With VASP (PBE), we obtain for Ga in Si(001) at +4% strain under Br at Δμ = −0.72 eV a surface energy per unit area of 0.970 J m⁻², a chemical potential at which the surface clears of -0.990 eV, a distance to the nearest phase boundary of 0.20 eV and a segregation energy (E_segr) of -0.837 eV.